DFT results

| crystal | symmetry | method | static dielectric constant |
|---|---|---|---|
| K3O(NO2) | I4cm | r2SCAN | 10.7 |
| CrMnSbF6 | C2/c | r2SCAN+U and HSE06 | 12.3 |
| OsCl4 | Cmmm | r2SCAN+rVV10 and HSE06 | 5.5 |
| GaMnLa3S7 | P6_3 | r2SCAN and HSE06 | 18.6 |
| ZrSnF6 | P2/c | r2SCAN and r2SCAN+rVV10 | 17.2 |
| GaAl3O6 | P-1 | r2SCAN | 8.9 |
| Ag3PdF7 | Cm | r2SCAN | 11.0 |
| MnCaBaSe3 | Cmcm | r2SCAN+rVV10 and HSE06 | 11.3 |
| SnMn2S4 | Cmmm | r2SCAN and PBEsol+U | 17.7 |
| SrNaP | P-62m | r2SCAN and r2SCAN+rVV10 | 15.3 |
| InCrVF6 | P312 | r2SCAN+U and HSE06 | 10.5 |
| antifluorite PbMg2 | - | r2SCAN | 25.6 |